First-principles data

According to r²SCAN, MnIr₆In₅ [Cmmm, No. 65] has an In 5p orbital occupancy per atom of 2.2 and an occupied In 5p band center relative to the Fermi level of -4.80 eV.

At the r²SCAN level, Mg₃Pt₄In [I4/mmm, No. 139] shows a mean Mg Bader volume of 5.2 Å^3, a mean Pt Bader volume of 24.3 Å^3 and a mean In Bader volume of 15.2 Å^3.